the gas-phase protolysis ScCp3 + N2H4 → Sc(NH2NH)Cp2 + CpH by ωB97X-D3(BJ) → newly formed Sc–N bond distance in product 1 2.07 Å, MBO(Sc–N) for the new bond in the first product 1.40, Hirshfeld charge q(Sc) in the first product 0.41 e, newly formed H–C bond distance in product 2 1.11 Å, MBO(H–C) for the new bond in the second product 0.92
amorphous oxide of In and Zn in the atomic ratio 1:3, O atom (bonded to 4 Zn; 3.06 Å from the defect) at interstitial H (charge -1; as H on metal; nearest metals Zn at 1.6 Å, Zn at 1.7 Å, Zn at 2.0 Å, Zn at 2.6 Å and Zn at 3.4 Å) by DFT-r2SCAN (remark: not checked against measurements; a learned potential made the glass; usually not the lowest form at this charge; without the cell's charged background, about 0.2 eV higher per unit of positive charge; with the core hole its sign may differ) → O 1s XPS binding energy shift (initial-state approximation) referenced to the mean of all O sites in the defect-free film -0.18 eV, initial-state chemical shift of the O 1s XPS binding energy from the same atom's defect-free value -0.01 eV
amorphous GeSe, reaction Ge-Ge + HF → Ge-F + H-Ge of one molecule with one Ge-Ge bond, at one 2.62 Å bond picked for a low transition state, with the attacked Ge bonded to 2 Se and 2 Ge, and the leaving Ge to 1 Se and 2 Ge at angles of 81° and 101° to the bond by PBE0-D3(BJ) on r²SCAN+rVV10 geometries (remark: the same calculation in r2SCAN+rVV10 missed its lab check on reaction energies; a learned potential made the glass; other bonds change too) → E(product) − E(empty glass) − E(free molecule) 0.97 eV
non-crystalline InGaZnO4 bearing 6.9 surface OH groups per nm², reaction O-H* + SiMe3(NHSiMe3) → O-SiMe3* + SiMe3(NH2) (first ligand exchange), cell area 1.16 nm² by HSE06-D3(BJ)//r²SCAN+rVV10 (remark: one patch of a glass that a learned potential made) → post-reaction slab LUMO (vs. vacuum, any volatile product removed) -3.59 eV
H abstraction, Mo((CH3)3CN)2(N(CH3)2)2(ads) → Mo((CH3)3CN)2(CH3NCH2)(N(CH3)2)(ads) + H(ads), on Mo(110) with 14.3 Al atoms/nm² preadsorbed, supercell area of 1.75 nm² by RPBE//rev-vdW-DF2 (remark: the reactant is unbound in this method, so this means little) → transition-state energy relative to the adsorbed reactant 1.22 eV
amorphous Ga-Zn oxide (Ga:Zn = 1:1), Zn atom (bonded to 4 O; 3.62 Å from the defect) at an O vacancy holding one H (charge -1; as H on metal; the missing O was bonded to 1 Ga and 2 Zn; nearest metals Zn at 1.5 Å, Zn at 2.1 Å, Ga at 2.7 Å, Ga at 2.9 Å and Ga at 3.4 Å) by DFT-r2SCAN (remark: such values missed their lab check; a learned potential made the glass; metals trap two of the electrons) → ⁶⁷Zn NQCC (C_Q) -18.9 MHz, η_Q 0.85
bare MgO(100), ligand transfer O* + MoF6 → O-MoF5* + F*, which hands F to a top Mg atom (originally bonded to 5 O), 1.41 nm² cell by RPBE//r²SCAN+rVV10 (remark: not checked against measurements; a higher saddle may lie on the way; a lower path may exist; includes a rearrangement of the surface; its electronic state is in doubt; the path was followed in a higher electronic state) → energy barrier for the back reaction 0.22 eV
bixbyite diindium trioxide in Ia-3, selenium atom occupying an oxygen lattice site, net spin moment: 0 μB for charge +6, 1 μB for charge +5 by HISS (remark: it has rearranged away from the named sites; one charge is never the lowest (negative U); an unsure charge correction; such values missed their lab check) → reorganisation energy λ for q = +6, starting at the q = +5 equilibrium geometry 2.95 eV
oxygen vacancy near the a-La2O3/a-HfO2 interface, 2.2 Å from interface 2 in a-HfO2, coordinated by 4 Hf by DFT-HSE06 (remark: one site in one model; this method missed its lab check) → isotropic Hf-177 hyperfine coupling constant of the atom with the largest spin density, charge state +1 55.1 MHz
monoclinic hafnium(IV) oxide, tin–tungsten complex (Sn(Hf)–W(Hf)), charge -1, spin 1/2, about C1 symmetry, nucleus: O with 3 Hf at 2.12 to 2.19 Å and 1 Sn at 2.33 Å, 5.57 Å from the atom with the most spin by PBEsol on HSE06 geometries (remark: this charge is never the stable one; may be spin-contaminated) → isotropic part of the ¹⁷O hyperfine tensor 53.9 MHz, electron–nuclear dipolar coupling constant T for ¹⁷O (A∥ = A_iso + 2T) 6.38 MHz, eQV_zz/h at the ¹⁷O nucleus -0.82 MHz, integrated spin magnetization in the atom's Voronoi volume -0.054 electrons
reaction Rh(acac)(cod)* → Rh(cyclo[CCH2CH2CHCHCH2CH2CH])(acac)* + H* on Rh(211) precovered with 1.1 acac per nm², 1.78 nm² cell, acac: acetylacetonate, cod: 1,5-cyclooctadiene by rev-vdW-DF2 (remark: this method missed its lab check on clean surfaces' barriers) → transition-state energy relative to the adsorbed reactant 0.28 eV, apparent activation barrier, referenced to the gas-phase reactant -3.20 eV
the reaction CH3OH* → CH3O* + H* on Ru(10-15) precovered with 2.4 Me-amd per nm², 1.69 nm² cell, Me-amd: N,N'-dimethylacetamidinate by harmonic transition-state theory on RPBE//rev-vdW-DF2 (remark: the reactant is unbound in this method, so this means little) → decadic logarithm of the forward rate coefficient in s⁻¹ at 200 °C 7.5, decadic logarithm of the forward rate coefficient in s⁻¹ at 300 °C 8.4, decadic logarithm of the forward rate coefficient in s⁻¹ at 400 °C 9.1
scission of the Si-N bond of Si(OH)3-NHSiH3 (a Si3N4 model cluster) by OH⁻ in aqueous solution, 1 further explicit water, etchant at 1 mol/L, associative path by PBE0-D3(BJ)/SMD//B3LYP-D4 (remark: this method missed its lab check; the change with temperature is unreliable; with so few waters the barrier may be far off; ωB97M-V's Si-N barriers are far below those from measured etch rates) → log10(k_Eyring/s⁻¹) per bond at 80 °C with 1 mol/L etchant 4.6
elementary step SiH4* → SiH3* + H* on the Si termination of tetragonal WSi2(112) at 6.4 nm⁻² Br precoverage, supercell area of 1.24 nm² by RPBE//rev-vdW-DF2 (remark: the surface itself rearranges; the layer has a lower arrangement that the search missed; the reactant is unbound in this method, so this means little) → transition-state energy relative to the adsorbed reactant 1.28 eV
amorphous oxide of In and Ga in the atomic ratio 1:5, O atom (neighbours Ga at 1.75 Å (which has 4 O), Ga at 1.76 Å (4 O); 1.56 Å from the defect) at an O vacancy (charge +2; the missing O was bonded to 2 Ga; nearest metals Ga at 2.7 Å, Ga at 2.7 Å, Ga at 2.9 Å, Ga at 2.9 Å and Ga at 3.4 Å) by DFT-r2SCAN (remark: such values missed their lab check; a learned potential made the glass; includes a lasting rearrangement of the glass) → ¹⁷O NMR quadrupolar coupling parameter C_Q 4.94 MHz, η_Q 0.59
cubic yttrium sesquioxide in Ia-3, aluminum–nitrogen complex (Al(Y)–N(O)), charge +3, C1 symmetry, local vibrational mode: the 2nd highest of 6 by PBEsol at r²SCAN's lattice (remark: its lab check passed, but had no case like this) → mode frequency (harmonic) 733 1/cm
bare GaN(10-10), surface N atom (bonded to 3 Ga, and to Al of the adsorbate; 0.1 Å above the adsorbate-free surface's top heavy atom) beside intact adsorbed AlEt3, coverage 1.01 per nm² by PBEsol ΔSCF on r²SCAN+rVV10 geometries (remark: its lab check passed, but had no case like this; at best metastable, as a reacted form is lower) → N 1s binding energy (referenced to the vacuum level of the adsorbate-free surface, calibrated to one measured line) 402.27 eV, N 1s binding energy shift relative to the substrate peak 0.19 eV
the gas-phase ligand exchange SiBr(CH3)3 + Al(CH3)3 → Si(CH3)4 + Al(CH3)2Br by transition-state theory with Eckart tunneling on r²SCAN-D4//ωB97X-D3(BJ) (remark: not checked against measurements) → log₁₀ of the second-order rate constant (cm³ molecule⁻¹ s⁻¹) in the infinite-pressure limit at 100 °C -28.1, log₁₀ of the second-order rate constant (cm³ molecule⁻¹ s⁻¹) in the infinite-pressure limit at 200 °C -25.4, log₁₀ of the second-order rate constant (cm³ molecule⁻¹ s⁻¹) in the infinite-pressure limit at 300 °C -23.6, log₁₀ of the second-order rate constant (cm³ molecule⁻¹ s⁻¹) in the infinite-pressure limit at 400 °C -22.3
alpha-germanium, chromium substitutional, neutral charge state, spin moment 2 μ_B, defect density 1×10²⁰ cm⁻³ by HSE06 (partly with r²SCAN force constants) + T-matrix and Boltzmann transport (remark: the same calculation in r2SCAN missed its lab check; leaves out scattering by the defect's spin or reorientation; from a small supercell, whose images affect the defect strongly) → average phonon-defect scattering rate at 0.5 THz due to the mass difference only 0.00084 ns⁻¹, average phonon-defect scattering rate at 1 THz due to the mass difference only 0.015 ns⁻¹, average phonon-defect scattering rate at 1.5 THz due to the mass difference only 0.093 ns⁻¹, average phonon-defect scattering rate at 2 THz due to the mass difference only 0.68 ns⁻¹, average phonon-defect scattering rate at 3 THz due to the mass difference only 3.3 ns⁻¹, average phonon-defect scattering rate at 4 THz due to the mass difference only 2.7 ns⁻¹
amorphous SiO2 with 4.1 F per nm², ligand transfer F* + SiHCl(CH3)2 → H* + SiFCl(CH3)2, which hands H to a top Si atom (originally bonded to 3 O and 1 F), 1.45 nm² cell by r²SCAN+rVV10 (remark: one patch of a glass that a learned potential made; the surface is metastable, as it has a lower form) → r(H-Si) at the TS, bond formed 1.58 Å, r(Si-F) at the TS, bond formed 1.92 Å, r(Si-H) at the TS, bond broken 1.72 Å, r(F-Si) at the TS, bond broken 1.85 Å, lower bound for the TS imaginary mode (magnitude) 105 1/cm
a-Zr2Al2O7, one N2 molecule, at one cell's bottleneck, in a ring of 3 Al, 2 Zr and 5 O atoms, centred 0.52 Å from the nearest atom of the undisturbed glass, closest contact N to O 2.16 Å, at the transition state by r²SCAN+rVV10 (remark: a learned potential made the glass; bonds of the glass change; for the intact gas, which may also react with the glass) → highest harmonic frequency from the guest-only partial Hessian 2250 1/cm, 2nd highest harmonic frequency of the guest (host atoms fixed) 510 1/cm, rigid-host harmonic frequency ω of guest mode 3 (in descending order of frequency) 460 1/cm, harmonic vibrational frequency of the guest's 4th highest mode with the glass atoms frozen 230 1/cm, harmonic vibrational frequency of the guest's 5th highest mode with the glass atoms frozen 150 1/cm
vapor-phase conversion of RhH(PF3)3 into RhH2Cl(PF3)3 via HCl oxidative addition by transition-state theory with Eckart tunneling on ωB97M-V//ωB97X-D3(BJ) (remark: this method missed its lab check on rates; may be far slower at low pressure) → log₁₀ of the second-order rate constant (cm³ molecule⁻¹ s⁻¹) in the infinite-pressure limit at 100 °C -16.6, log₁₀ of the second-order rate constant (cm³ molecule⁻¹ s⁻¹) in the infinite-pressure limit at 200 °C -15.9, log₁₀ of the second-order rate constant (cm³ molecule⁻¹ s⁻¹) in the infinite-pressure limit at 300 °C -15.5, log₁₀ of the second-order rate constant (cm³ molecule⁻¹ s⁻¹) in the infinite-pressure limit at 400 °C -15.2
In-Ga-Zn oxide (amorphous, 1:4:1 metal atomic ratio), O atom (bonded to 1 In, 1 Ga and 1 Zn; 3.19 Å from the defect) at an O vacancy holding two H (charge +2; as one H on metal and a hydroxyl; the missing O was bonded to 1 In, 1 Ga and 2 Zn; nearest metals Zn at 1.9 Å, Zn at 2.0 Å, Ga at 2.2 Å, In at 2.4 Å and Ga at 3.5 Å) by HSE06 on r²SCAN geometries (remark: such values missed their lab check; a learned potential made the glass; the structure isn't a minimum in HSE06) → ¹⁷O NMR quadrupolar coupling parameter C_Q 6.07 MHz
a free-standing (100) film of 8 cation layers cut from tetragonal (P42/nmc) Hf0.5Zr0.5O2, indexed on a 3.6 × 3.6 × 5.2 Å cell, Hf and Zr in alternate planes, with 1 HF taken up on each face per 37 Å² cell by LDA on r²SCAN+rVV10 geometries (remark: not checked against measurements; it may have no barrier to the lower form; sensitive to the arrangement of H; only metastable) → absolute vacuum-level difference between the two surfaces 0.00 eV
interstitial C near the SiO2/4H-SiC interfaces on both polar faces (model 3), interface 2 of SiO2 on C-face 4H-SiC (000-1), 5.4 Å into the 4H-SiC, coordinated by 1 C and 2 Si in charge state +2 and by 4 Si in charge state -2 by DFT-HSE06 (remark: one site in one model; this method missed its lab check) → isotropic part of the C-13 hyperfine tensor on the atom with the most spin, charge state +1 29.7 MHz
an N vacancy with added 2 H near the interface of Si3N4 on the polar faces of Al0.25Ga0.75N, 1.2 Å into the amorphous Si3N4 from interface 1, the metal face, (0001), of Al0.25Ga0.75N against Si3N4 by HISS (remark: one site in one model; not checked against measurements) → ΔE_rxn for passivation at E_F = (E_C + E_V)/2 of Al0.25Ga0.75N (molecular H2 reservoir, negative = exothermic) -1.16 eV
a 3-atom Re cluster on hydroxylated α-Al2O3(0001), with 15.3 bridging OH per nm², lowest form found, unreacted with the surface by DFT-PBEsol (remark: the same calculation in r2SCAN+rVV10 missed its lab check; may include a change of the surface itself) → detachment energy of one atom to an isolated adatom 4.99 eV
lone Au adatom on stepped Zn(0001) at the B step (triangular microfacet) by RPBE (remark: the same calculation in r2SCAN+rVV10 missed its lab check on barriers; the adatom is metastable, as it's lower once it enters or rearranges the surface) → diffusion barrier for hops on the terrace above the step 0.073 eV, ledge diffusion barrier, hopping at the foot of the step 0.346 eV, hopping barrier for interlayer transport down the step, measured from the upper-edge site 0.053 eV, E_ES (hopping), descent saddle relative to terrace saddle -0.195 eV, step-edge exchange barrier for downward transport, referenced to the adatom at the upper edge 0.071 eV, ES barrier for descent by exchange, E_saddle(step) − E_saddle(terrace) -0.177 eV
β-Si3N4 in P63/m, Mg on Si's site next to Si on N's site, in its lowest form at each charge by DD-r²SCAN (remark: its two charges lie on unlike sites or axes; not checked against measurements) → transition level ε(3+/1+) measured from the VBM 2.79 eV, pressure coefficient of ε(+3/+1) − E_V 4 meV/GPa, pressure coefficient of the (+3/+1) transition level relative to the conduction band, as depth below the CBM 10 meV/GPa
4H-carborundum, magnesium–carbon complex (Mg(Si)–C(i)), cubic-like Si lattice site (k), N↑ − N↓ = 1 at charge +1 and 0 at charge 0 (moments in μB), local-minimum but not lowest-energy structure at charge +1 by HISS → generalized coordinate change ΔQ, charge states +1/0 0.89 amu^½ Å, max. atomic displacement, +1/0 0.08 Å
bare tetragonal SrTiO3(001), TiO2-ended, recoil ejection of O from the surface, kick along the outward normal to the O atom, which has 2 O-Sr and 2 O-Ti bonds to the surface and is outermost, 1.21 nm² cell at 0 K by r²SCAN+rVV10 on r²SCAN geometries (remark: not checked against measurements) → unrelaxed binding energy of O (cost of removal as a neutral atom, all atoms fixed) 8.91 eV
otherwise H-covered Si(110), band of the symmetric Ge-H stretch of GeH3 bonded to Si (mixed with the symmetric Ge-H stretch of GeH3 bonded to Ge; one mode per cell) at the reacting site after the step Ge2H6(g) → GeH3* + GeH3* (at two bonded surface atoms (bare Si and bare Ge)), 1.3 nm² cell by DFT-PBEsol (remark: not checked against measurements; the product may have lower forms) → IR intensity per cell with the field normal to the surface 9.9 km/mol